1. LiLa2RuO6 in C2/m, -3.6% biaxial strain in the (001) plane: HSE06 hybrid DFT longest La–X distance (X = first-shell neighbor) 2.487 Å, strain perpendicular to the (001) plane 2.668 %